Formula & Case & Method & Remark & Surface stress along the cell's 5.12 Å edge (positive if tensile) [N/m] & Surface stress perpendicular to the cell's 5.12 Å edge (positive if tensile) [N/m] & Magnitude of the shear surface stress along the cell's 5.12 Å edge [N/m] \\
\hline
free-standing (100)-cut slab of Pbca TiO2 (brookite) containing 5 layers of metal atoms & clean slab, indexed to a 9.2 × 5.4 × 5.1 Å bulk cell & r2SCAN+rVV10 & not checked against measurements & -3.74 & -1.20 & 0.00 \\
free-standing α-Al2O3(11-20) slab (corundum, R-3c) with 6 cation layers & Miller indices referred to a 4.8 × 4.8 × 13.0 Å cell, 2 H2O adsorbed per 36 Å² surface cell on each side & r2SCAN+rVV10 & not checked against measurements & -2.20 & 0.28 & 0.69 \\